formula & space group & case & method & substitutional energy [eV] \\
\hline
cubic Au$_3$Cu & Pm$\bar{3}$m, cubic & substitutional Co on the Au site, 1 in 24 & DFT (r2SCAN) & 0.49 \\